{"compound": "TiTa3Co7Cu", "space_group": "P3m1", "method": "EAM (force field)", "elastic stiffness constant C44 [GPa]": 48.91, "Voigt-Reuss-Hill Poisson ratio ν_VRH": 0.346, "longitudinal wave speed cL in a polycrystal [km/s]": 4.812, "isotropic aggregate VS [km/s]": 2.334, "Debye characteristic temperature from elastic data [K]": 331.6}
{"compound": "LuAgSe2", "space_group": "#113", "method": "PET-OMat-S+D3(BJ) (machine-learned potential)", "elastic stiffness constant C44 [GPa]": 34.49, "Voigt-Reuss-Hill Poisson ratio ν_VRH": 0.279, "longitudinal wave speed cL in a polycrystal [km/s]": 3.539, "isotropic aggregate VS [km/s]": 1.959, "Debye characteristic temperature from elastic data [K]": 230.2}
{"compound": "Fe2InSi", "space_group": "#123", "method": "MACE-MPA-0 (machine-learned potential)", "elastic stiffness constant C44 [GPa]": 66.34, "Voigt-Reuss-Hill Poisson ratio ν_VRH": 0.280, "longitudinal wave speed cL in a polycrystal [km/s]": 4.614, "isotropic aggregate VS [km/s]": 2.550, "Debye characteristic temperature from elastic data [K]": 354.7}
{"compound": "Zn5S4Te", "space_group": "I-4", "method": "SevenNet-0 (machine-learned potential)", "elastic stiffness constant C44 [GPa]": 29.98, "Voigt-Reuss-Hill Poisson ratio ν_VRH": 0.340, "longitudinal wave speed cL in a polycrystal [km/s]": 4.520, "isotropic aggregate VS [km/s]": 2.228, "Debye characteristic temperature from elastic data [K]": 266.2}
{"compound": "Ag4SO5", "space_group": "I4/m", "method": "PET-OMAD-S (machine-learned potential)", "elastic stiffness constant C44 [GPa]": 71.98, "Voigt-Reuss-Hill Poisson ratio ν_VRH": 0.333, "longitudinal wave speed cL in a polycrystal [km/s]": 4.971, "isotropic aggregate VS [km/s]": 2.490, "Debye characteristic temperature from elastic data [K]": 367.0}
{"compound": "Mg2Fe3Ga", "space_group": "#166", "method": "SevenNet-l3i5 (machine-learned potential)", "elastic stiffness constant C44 [GPa]": 38.21, "Voigt-Reuss-Hill Poisson ratio ν_VRH": 0.295, "longitudinal wave speed cL in a polycrystal [km/s]": 5.150, "isotropic aggregate VS [km/s]": 2.776, "Debye characteristic temperature from elastic data [K]": 377.8}
{"compound": "CuInSn2O6", "space_group": "#146", "method": "MACE-MPA-0 (machine-learned potential)", "elastic stiffness constant C44 [GPa]": 34.37, "Voigt-Reuss-Hill Poisson ratio ν_VRH": 0.321, "longitudinal wave speed cL in a polycrystal [km/s]": 5.119, "isotropic aggregate VS [km/s]": 2.627, "Debye characteristic temperature from elastic data [K]": 374.6}
{"compound": "Mg3Cd3Se5Te", "space_group": "#156", "method": "PET-OMat-S (machine-learned potential)", "elastic stiffness constant C44 [GPa]": 6.20, "Voigt-Reuss-Hill Poisson ratio ν_VRH": 0.392, "longitudinal wave speed cL in a polycrystal [km/s]": 3.562, "isotropic aggregate VS [km/s]": 1.502, "Debye characteristic temperature from elastic data [K]": 163.8}